First-principles data

We ran r²SCAN on Y$_6$RhP$_2$S$_3$ (C2/m, no. 12) and found that its real permittivity ε′ at 633 nm is 4.1 and its dielectric loss factor ε″ at 633 nm wavelength is 7.3. When VCo$_2$Al$_3$ (P4/mmm, no. 123) is calculated with r²SCAN, the real permittivity ε′ at 633 nm is -0.14 and the dielectric loss factor ε″ at 633 nm wavelength is 26. When NiSn$_4$ (Ccce, no. 68) is calculated with r²SCAN, the real permittivity ε′ at 633 nm is -20 and the dielectric loss factor ε″ at 633 nm wavelength is 38. We ran r²SCAN on CaMgAl (Pmmn, no. 59) and found that its real permittivity ε′ at 633 nm is -17 and its dielectric loss factor ε″ at 633 nm wavelength is 16. When ordered Hf$_{0.125}$Ti$_{0.875}$N (Fm$\bar{3}$m, no. 225) is calculated with r²SCAN, the real permittivity ε′ at 633 nm is -9.4 and the dielectric loss factor ε″ at 633 nm wavelength is 2.2. When HfPd$_6$Zn (P4/mmm, no. 123) is calculated with r²SCAN, the real permittivity ε′ at 633 nm is 10 and the dielectric loss factor ε″ at 633 nm wavelength is 30. We ran r²SCAN on BaCaMg (P4/nmm) and found that its real permittivity ε′ at 633 nm is -9.0 and its dielectric loss factor ε″ at 633 nm wavelength is 7.3. When Mg$_3$Au$_2$Al (Ibam, no. 72) is calculated with r²SCAN, the real permittivity ε′ at 633 nm is -19 and the dielectric loss factor ε″ at 633 nm wavelength is 12. When La2Ga6Sn (P-3m1) is calculated with r²SCAN, the real permittivity ε′ at 633 nm is -11 and the dielectric loss factor ε″ at 633 nm wavelength is 29. When ThMgZn$_4$ (P6/mmm, no. 191) is calculated with r²SCAN, the real permittivity ε′ at 633 nm is -3.9 and the dielectric loss factor ε″ at 633 nm wavelength is 23. We ran r²SCAN on LaPtAuIn$_2$ (P4/nmm, no. 129) and found that its real permittivity ε′ at 633 nm is -5.7 and its dielectric loss factor ε″ at 633 nm wavelength is 14. We ran r²SCAN on TiCoB (P$\bar{6}$2m, no. 189) and found that its real permittivity ε′ at 633 nm is 11 and its dielectric loss factor ε″ at 633 nm wavelength is 24. We ran r²SCAN on Ta$_4$W$_3$Ru (Pmmm, no. 47) and found that its real permittivity ε′ at 633 nm is -1.4 and its dielectric loss factor ε″ at 633 nm wavelength is 25. When Cu$_3$Pt$_3$Te$_8$ (R$\bar{3}$m, no. 166) is calculated with r²SCAN+rVV10, the real permittivity ε′ at 633 nm is 2.3 and the dielectric loss factor ε″ at 633 nm wavelength is 17. We ran r²SCAN on BiSc4N3 (P63/mmc) and found that its real permittivity ε′ at 633 nm is -4.5 and its dielectric loss factor ε″ at 633 nm wavelength is 5.8. When SrNi$_5$B$_2$ (Immm, no. 71) is calculated with r²SCAN, the real permittivity ε′ at 633 nm is -6.1 and the dielectric loss factor ε″ at 633 nm wavelength is 23.